* Ga2Al3Sb4P (space group Cm): HSE06 mean separation ⟨d⟩ between antimony and its 4 closest neighbors 2.652 angstrom, mean separation ⟨d⟩ between phosphorus and its 4 closest neighbors 2.436 angstrom
* Ga4B2P4SbAs (space group C222): r²SCAN mean separation ⟨d⟩ between antimony and its 4 closest neighbors 2.515 angstrom